Computed values

PdCu (space group R-3m), (11-20) surface, 9.4 Å film by MEAM (force field) → surface energy γ 1.6 J m-2
tetragonal ScAgAs2(101) (space group P4/nmm, no. 129), 10.7 Å thick layer by PET-OMat-S (machine-learned potential) → surface energy γ 1.0 J m-2
orthorhombic yttrium tantalate(100) (space group Pmn21, no. 31), 8.9 Å thick layer by r2SCAN → surface energy γ 1.1 J m-2
hexagonal CdSnS2(11-20) (space group P63mc, no. 186), 9.9 Å thick layer by r2SCAN → surface energy γ 0.2 J m-2
Zn3Se2Te (space group I-4m2), (100) surface, 8.2 Å film by N12 (remark: doubtful: it includes the strain energy of another functional's geometry) → surface energy γ 0.2 J m-2
tetragonal CdHg2Zn2Te5(100) (space group I-4m2, no. 119), 6.7 Å thick layer by PBEsol → surface energy γ 0.3 J m-2
CaPdPtGe2 (space group I-4m2), (100) surface, 6.4 Å film by HSE06 (remark: doubtful: it includes the strain energy of another functional's geometry) → surface energy γ 1.0 J m-2
trigonal MgPb2SSe2(11-20) (space group P3m1, no. 156), 6.1 Å thick layer by PBEsol → surface energy γ 0.6 J m-2
monoclinic GaAl2N3(010) (space group Cc, no. 9), 9.4 Å thick layer by PBEsol → surface energy γ 2.2 J m-2
rhombohedral InBP2(11-20) (space group R3m, no. 160), 7.3 Å thick layer by PET-MAD-S 1.6 (machine-learned potential) → surface energy γ 0.2 J m-2
ZrW4Mo5 (space group P4/mmm), (110) surface, 8.9 Å film by HSE06 (remark: doubtful: it includes the strain energy of another functional's geometry) → surface energy γ 3.2 J m-2
rhombohedral Cs4BeP2(10-10) (space group R-3m, no. 166), 5.2 Å thick layer by HISS+SOC (remark: doubtful: it includes the strain energy of another functional's geometry) → surface energy γ 0.2 J m-2
CuNbO3 (space group P-1), (010) surface, 4.5 Å film by HISS (remark: doubtful: it includes the strain energy of another functional's geometry) → surface energy γ 0.6 J m-2
tetragonal Sc2CoAl4Ge2(100) (space group I4/mmm, no. 139), 8.0 Å thick layer by MS-B86bl (remark: doubtful: it includes the strain energy of another functional's geometry) → surface energy γ 1.5 J m-2
hexagonal lanthanum bromide(0001), 11.1 Å thick layer by r2SCAN → surface energy γ 0.3 J m-2
monoclinic Mn2Pd6Ag(001) (space group C2/m, no. 12), 7.8 Å thick layer by HSE03 (remark: not the ground state; doubtful: it includes the strain energy of another functional's geometry) → surface energy γ 1.6 J m-2
trigonal La6AuAg2(10-11) (space group P-3m1, no. 164), 8.5 Å thick layer by PET-OMAD-S (machine-learned potential) → surface energy γ 0.7 J m-2
tetragonal ZrPdAg(110) (space group I4mm, no. 107), 12.3 Å thick layer by MACE-MPA-0 (machine-learned potential) → surface energy γ 1.3 J m-2
monoclinic SrTeF6(100) (space group C2/m, no. 12), 13.4 Å thick layer by LDA (remark: doubtful: it includes the strain energy of another functional's geometry) → surface energy γ 0.3 J m-2
KGdTe2 (space group R-3m), (11-20) surface, 8.9 Å film by HSE12 (remark: doubtful: it includes the strain energy of another functional's geometry) → surface energy γ 0.5 J m-2
monoclinic La2NiAgZn(010) (space group P21/m, no. 11), 6.7 Å thick layer by PET-OMat-S (machine-learned potential) → surface energy γ 0.8 J m-2
hexagonal BiSF(11-20) (space group P63mc, no. 186), 6.0 Å thick layer by HSE06 → surface energy γ 0.4 J m-2
orthorhombic CaAg2TeSe4(110) (space group Imma, no. 74), 5.7 Å thick layer by PET-OMAD-S (machine-learned potential) → surface energy γ 0.2 J m-2
tetragonal Co2CuAl3(110) (space group P4/mmm, no. 123), 10.0 Å thick layer by SOGGA (remark: doubtful: it includes the strain energy of another functional's geometry) → surface energy γ 2.2 J m-2
orthorhombic SnSi4C(100) (space group Imm2, no. 44), 7.1 Å thick layer by PET-MAD-S 1.6 (machine-learned potential) → surface energy γ 1.1 J m-2
trigonal LiBaAlF6(11-20) (space group P312, no. 149), 7.7 Å thick layer by r2SCAN → surface energy γ 0.7 J m-2
trigonal Hf2NiCu3Al2(11-20) (space group P3m1, no. 156), 4.1 Å thick layer by MACE-MPA-0 (machine-learned potential) → surface energy γ 1.6 J m-2
trigonal Ni2Cu7(10-10) (space group P-31m, no. 162), 15.0 Å thick layer by PET-OMat-S (machine-learned potential) → surface energy γ 1.9 J m-2
ScIrBi (space group F-43m), (110) surface, 11.3 Å film by HSE06 (remark: doubtful: it includes the strain energy of another functional's geometry) → surface energy γ 1.1 J m-2
orthorhombic La2In(001) (space group Pnma, no. 62), 14.6 Å thick layer by SevenNet-0 (machine-learned potential) → surface energy γ 0.6 J m-2
orthorhombic SrCo2Ga5(100) (space group Immm, no. 71), 4.0 Å thick layer by HSE12 (remark: doubtful: it includes the strain energy of another functional's geometry) → surface energy γ 1.2 J m-2
hexagonal CaMg6Zn6(10-11) (space group P6/mmm, no. 191), 4.2 Å thick layer by PET-OMAD-S (machine-learned potential) → surface energy γ 0.9 J m-2